DFT-HSE06 predicts that SiP2O7 (P63/m) has a calculated band gap of 8.2 eV. DFT-r2SCAN gives Li8Tc6O25 (P1) a formation energy of -1.8 eV per atom. r2SCAN+U+rVV10 predicts that MnThI6 (C2) has a formation energy of -1.2 eV per atom. r2SCAN+U predicts that Cr(SO4)F (C2/c) has a spin polarisation of a current along its best direction of 0.0 %, a largest altermagnetic splitting of 0.00 eV, a mean altermagnetic splitting of 0.000 eV and a lead of the best altermagnetic order over the best other of -2.9 meV per magnetic atom. DFT-r2SCAN gives BaIr2Se4 (P2_1/m) a formation energy of -0.9 eV per atom. r2SCAN+U gives Mn2Mo3O9F4 (P1) a lesser of the donor's d share of the valence edge and the acceptor's d share of the conduction edge of 0.0 %. r2SCAN+rVV10 gives Li3ZnInGe2 (R3m) a density of 4.56 g/cm³, an energy above competing phases of 70 meV/atom, a cohesive energy of 2.75 eV/atom and a states at Fermi level of 0.09 per eV per atom. DFT-r2SCAN predicts that Si(OH)4 (I4_1/a) has an electronic permittivity by r2SCAN of 2.28. DFT-HSE06 predicts that Li3As (Fm-3m) has a magnetic moment of 0.0 μB per atom. DFT-r2SCAN predicts that IrVF6 (Fm-3m) has a density of 4.89 g/cm³, an energy above competing phases of 136 meV/atom and a cohesive energy of 4.45 eV/atom. r2SCAN+rVV10 gives KVBr3 (P6_3/mmc) a volume of 28 Å³ per atom. DFT-HSE06 gives CsZn2(BO3)F2 (R32) (remark: relaxed again to a c axis 12% longer than its try's) a bulk modulus in HSE06 of 31 GPa, a shear modulus in HSE06 of 17 GPa and a Young's modulus in HSE06 of 43 GPa.